Calculated properties

With ωB97M-V/C-PCM//B3LYP-D4, we obtain for aqueous-phase scission of the silicon–oxygen bond in SiF<sub>3</sub>-OSi(OH)<sub>3</sub> (a molecular model for SiO<sub>2</sub>) by H<sub>3</sub>PO<sub>4</sub> (microsolvated by 2 extra waters, 1 mol/L etchant, associative route) (remark: this method missed its lab check; a lower path may exist) a Gibbs energy barrier at 25 °C (largest rise from the reactants or any minimum reached first) of 54.2 kJ/mol and a log10 of the Eyring rate per bond in s⁻¹ (25 °C, 1 mol/L of etchant) of 3.3. With ωB97M-V/SMD//B3LYP-D4, we obtain for the aqueous-phase hydrolysis of the Si-Ge linkage by water in the Si(GeH<sub>3</sub>)(OH)<sub>2</sub>-GeH<sub>3</sub> cluster representing SiGe (3 additional explicit water molecules, pure water, associative mechanism) (remark: this method missed its lab check; ωB97M-V's barriers for Ge and SiGe are far above those from measured etch rates) a Gibbs energy barrier at 25 °C (largest rise from the reactants or any minimum reached first) of 69.8 kJ/mol and a log10 of the Eyring rate per bond in s⁻¹ (25 °C, in pure water) of 0.6. Calculations on the aqueous cleavage of the Si-B bond of SiH2(OH)-BH3⁻ (a cluster model of boron-doped silicon) by water (helped by NH3) (3 further explicit waters, etchant at 1 mol/L, direct path with no adduct) with r2SCAN-D4/SMD//B3LYP-D4 (remark: this method missed its lab check) yield a Gibbs energy barrier at 25 °C (largest rise from the reactants or any minimum reached first) of 120.3 kJ/mol and a log10 of the Eyring rate per bond in s⁻¹ (25 °C, 1 mol/L of etchant) of -8.3. With ωB97M-V/C-PCM//B3LYP-D4, we obtain for the aqueous cleavage of the Ge-Si bond of GeH2(SiH3)-SiH3 (a cluster model of SiGe) by OH⁻ (6 further explicit waters, etchant at 1 mol/L, direct path with no adduct) (remark: this method missed its lab check; ωB97M-V's barriers for Ge and SiGe are far above those from measured etch rates) a Gibbs energy barrier at 25 °C (largest rise from the reactants or any minimum reached first) of 121.3 kJ/mol and a log10 of the Eyring rate per bond in s⁻¹ (25 °C, 1 mol/L of etchant) of -8.5. With DLPNO-CCSD(T)/CBS//B3LYP-D4 plus ωB97M-V/SMD solvation, we obtain for the aqueous-phase H<sub>2</sub>O<sub>2</sub> oxidation of the SiH<sub>2</sub>(SiH<sub>3</sub>)-SiH<sub>3</sub> cluster model of Si at its Si-Si bond (with 1 more explicit water and 1 M etchant, oxidation over multiple steps) (remark: this method missed its lab check) a Gibbs energy barrier at 25 °C (largest rise from the reactants or any minimum reached first) of 149.1 kJ/mol and a log10 of the Eyring rate per bond in s⁻¹ (25 °C, 1 mol/L of etchant) of -13.3. With ωB97M-V/SMD//B3LYP-D4, we obtain for the aqueous oxidation of the Ge-Si bond of GeH2-Si on an edge of a ten-atom cage cut from silicon and capped with H, as on a (100) face, with Si elsewhere (a cluster model of SiGe) by H2O2 (3 further explicit waters, etchant at 1 mol/L, multistep oxidation) (remark: this method missed its lab check; ωB97M-V's barriers for Ge and SiGe are far above those from measured etch rates) a Gibbs energy barrier at 25 °C (largest rise from the reactants or any minimum reached first) of 132.6 kJ/mol, a log10 of the Eyring rate per bond in s⁻¹ (25 °C, 1 mol/L of etchant) of -10.4 and a log10 of the second-order Eyring rate constant per bond in L mol⁻¹ s⁻¹ (25 °C, dilute limit) of -10.4. Calculations on Si-H cleavage by HF(aq) in SiH<sub>2</sub>(OH)-H (microsolvated by 3 extra waters, 1 mol/L etchant, associative route) with ωB97M-V/C-PCM//B3LYP-D4 (remark: this method missed its lab check) yield a Gibbs energy barrier at 25 °C (largest rise from the reactants or any minimum reached first) of 68.0 kJ/mol and a log10 of the Eyring rate per bond in s⁻¹ (25 °C, 1 mol/L of etchant) of 0.9. With r2SCAN-D4/SMD//B3LYP-D4, we obtain for the aqueous oxidation of the Si-Ge bond of SiH2(GeH3)-GeH3 (a cluster model of SiGe) by H2O2 (no further explicit waters, etchant at 1 mol/L, one-step oxidation) (remark: this method missed its lab check; another saddle is lower in this method; ωB97M-V's barriers for Ge and SiGe are far above those from measured etch rates) a Gibbs energy barrier at 25 °C (largest rise from the reactants or any minimum reached first) of 157.3 kJ/mol and a log10 of the Eyring rate per bond in s⁻¹ (25 °C, 1 mol/L of etchant) of -14.8.